First-principles data

Task: estimate the DFT-PBEsol result for Ir2 Te1 (P6_3/mmc, #194).
Answer: mean atomic volume 18.3 A^3/atom

Q: What does DFT-HSE06 give for Au1 Ca1 Co1 Si2 (I-4m2, #119)?
A: The isotropic aggregate V_S is 2.986 km/s and the θ_D^el is 379.8 K.

Task: estimate the DFT-r2SCAN result for Bi2 O7 Os2 (Fd-3m, #227).
Answer: mass density 10.82 g/cm³, mean NN distance 2.071 Å, unit cell dimension a 10.38 Å and average distance from the Os site to its 6 nearest neighbors 2.005 Å

Task: estimate the DFT (LDA) result for Zr8C4O (P-4m2) (+1.5% biaxial strain in the (001) plane, other dimensions held).
Answer: mean density of states in a window of roughly ±0.4 eV centred on E_F 0.576 states/eV per atom

Q: What does PBEsol+DMFT give for Ru2CoPt4Cu (P4/mmm) (-1.5% biaxial strain in the (001) plane)?
A: The largest local d moment surviving at long times in the paramagnet is 1.241 μB, the maximum instantaneous local moment of a d shell is 1.796 μB and the quasiparticle mass enhancement is 1.962.

Task: estimate the MACE-MPA-0 (machine-learned potential) result for Mo1 Ti5 (P6/mmm, #191).
Answer: formation energy from the elements 0.08 eV/atom

Task: estimate the vdW-DF3-opt1 result for Au6 In1 O8 (Fm-3m, #225).
Answer: mean density of states in a window of roughly ±0.4 eV centred on E_F 0.434 states/eV per atom

Task: estimate the DFT-r2SCAN result for C4 Hf1 N1 Zr4 (I4/mmm, #139).
Answer: mean density of states in a window of roughly ±0.2 eV centred on E_F 0.145 states/eV per atom

Q: What does DFT-r2SCAN give for Ag1 Mg2 Sr1 (Cmcm, #63)?
A: The reflectance at 589 nm is 59.38 %, the real refractive index (589 nm) is 2.312, the optical extinction coefficient at a wavelength of 589 nm is 3.434, the real refractive index (193 nm) is 0.666 and the optical extinction coefficient at a wavelength of 193 nm is 1.231.

Q: What does MACE-MPA-0 (machine-learned potential) give for Al3 La1 O9 Y2 (Cm, #8)?
A: The mean atomic volume is 12.6 A^3/atom.

Task: estimate the DFT-r2SCAN result for SnGe5SeTe5 (Cm).
Answer: unit cell dimension a 23.30 Å, unit-cell parameter b 4.196 Å, c 7.270 Å, mass density 5.885 g/cm³, mean NN distance 2.775 Å and lattice parameter β (conventional cell) 107.8 degrees

Task: estimate the GFN1-xTB (tight binding) result for Ge7 Pb1 (P-4m2, #115).
Answer: mean atomic volume 26.2 A^3/atom

Q: What does PET-OMat-S (machine-learned potential) give for Al4 Ca2 Ga3 Pd1 (P-4m2, #115)?
A: The bulk elastic modulus is 61 GPa.

Q: What does DFT-HSE06 give for Al2 B2 Fe2 Pd1 (Cmmm, #65) (-0.8% biaxial strain in the (001) plane)?
A: The net magnetic moment μ is 0.55 μB per atom.

Task: estimate the r2SCAN+D3(BJ) result for Bi4 Cs4 Hg1 Rb4 Zn1 (C2/m, #12) (remark: doubtful).
Answer: m_h* (harmonic average over directions) 1.216 mₑ

Q: What does GFN1-xTB (tight binding) give for epsilon-Ti2N (P4_2/mnm, #136) (+1.2% biaxial strain in the (110) plane)?
A: The E_strained − E_unstrained is 2.221 meV/atom and the average in-plane stress (σ_xx + σ_yy)/2 (tensile > 0) is 2.221 GPa.

Q: What does DFT-PBEsol give for Bi1 Eu3 Na3 Sb2 (P-62m, #189)?
A: The formation energy from the elements is -0.76 eV/atom.

Task: estimate the DFT-PBEsol result for Se2 Sn1 Zn1 (I-42d, #122) (remark: doubtful: the cell is unstable against strain in DFT).
Answer: second-order elastic constant C11 107.3 GPa, second-order elastic constant C12 68.03 GPa, second-order elastic constant C13 33.19 GPa, second-order elastic constant C33 27.25 GPa and second-order elastic constant C44 7.83 GPa

Task: estimate the DFT-r2SCAN result for Co1 La6 Sn2 (P-62m, #189) (+1.5% biaxial strain in the (0001) plane, other dimensions held).
Answer: mean density of states in a window of roughly ±0.2 eV centred on E_F 1.291 states/eV per atom, E_strained − E_unstrained 4.580 meV/atom and average in-plane stress (σ_xx + σ_yy)/2 (tensile > 0) 1.529 GPa

Q: What does DFT (LDA) give for Bi2 S7 Sr2 (Imma, #74) (remark: doubtful: it includes the strain energy of another functional's geometry)?
A: The formation energy from the elements is -0.95 eV/atom.

Q: What does r2SCAN+D3(BJ) give for Cu2SnS2Te (Imm2) (remark: doubtful: it includes the strain energy of another functional's geometry)?
A: The formation energy from the elements is -0.34 eV/atom.

Q: What does SG4 give for Be1 Hg4 S2 Se3 (Imm2, #44) (at 1 GPa)?
A: The mean atomic volume is 24.3 A^3/atom.

Task: estimate the DFT-PBEsol result for Au2 I4 K1 Tl1 (I222, #23) (remark: doubtful: two programs disagree under PBEsol).
Answer: m_h* (harmonic average over directions) 2.245 mₑ

Q: What does WC give for Mo2 V1 (I4/mmm, #139)?
A: The mean atomic volume is 14.6 A^3/atom.

Task: estimate the HSE06+D3 result for C7H7NO2S4 (P2_1/c, #14) (at 3 GPa).
Answer: computed band-gap energy 2.07 eV

Task: estimate the DFT-PBEsol result for CrCo3 (Pmmm) (remark: without LO-TO splitting).
Answer: ω_max(Γ) 281 cm⁻¹

Task: estimate the DFT-HSE06 result for O12 Sc6 W1 (R-3, #148) (-1.2% biaxial strain in the (0001) plane).
Answer: computed band-gap energy 4.75 eV

Task: estimate the r2SCAN+rVV10 result for Hf3 S5 Se1 (R3, #146).
Answer: conduction-band effective mass 0.59 mₑ

Q: What does rVV10 give for C7H5Br2NO2 (P-1, #2) (+3% uniaxial strain along [001])?
A: The m_h* (harmonic average over directions) is 3.223 mₑ, the E_strained − E_unstrained is 0.095 meV/atom and the uniaxial stress (+ tensile, − compressive) is 0.067 GPa.

Task: estimate the DFT-r2SCAN result for Au1 P1 Sr2 (R3m, #160) (on the lattice of Ba2AuP).
Answer: bulk elastic modulus 16 GPa

Q: What does DFT-PBEsol give for HfFeBC (P4/nmm) (+4.5% biaxial strain in the (001) plane) (remark: not the ground state)?
A: The mean density of states in a window of roughly ±0.2 eV centred on E_F is 0.426 states/eV per atom, the electron spin polarization in an energy window around E_F is -60.97 %, the largest atomic spin magnetic moment is 1.343 μB, the magnetocrystalline anisotropy energy E_MCA (positive favors an easy axis) is 0.063 meV/atom, the uniaxial magnetocrystalline anisotropy constant K_u (positive for easy axis) is 0.918 MJ/m³ and the orbital magnetic moment μ_L of the most magnetic species is 0.049 μB.

Q: What does DFT-HSE06 give for Au3 Sb4 Sr2 Zr1 (P-4m2, #115)?
A: The mean atomic volume is 26.1 A^3/atom.